Computed values

At the r2SCAN+rVV10 level, the etch step (*O)2SiF2 + Cl(g) → (*O)SiClF2 + *O• (Cl• breaking the Si-O back bond, from the Si side) on amorphous SiO2 with 4.1 F per nm² (at a site where one Si atom starts bonded to F at 1.56, F at 1.58, O at 1.60, O at 1.61 Å, 1.45 nm² cell) (remark: one patch of a glass that a learned potential made; one site of one small amorphous model; the surface is metastable, as it has a lower form) shows a change in zero-point energy from the adsorbed state to the transition state of -0.05 eV.
At the r2SCAN+rVV10 level, the reaction Si3H8(g) → Si3H7* + H* (dissociative adsorption; Si3H7 goes to the Ge rest atom and H to the Ge adatom) at an adatom and the nearest rest atom (bare Ge and bare Ge) on clean Ge(111)-2×2 with adatoms (1.66 nm² cell) shows a ΔE_ZPE of the intrinsic activation barrier (adsorbed state → TS) of -0.05 eV, a difference in zero-point energy between the transition state and the separated reactants of -0.05 eV, a ZPE(adsorbed state before reaction) − ZPE(separated reactants) of 0.00 eV and a ΔZPE of reaction (separated reactants → product) of 0.00 eV.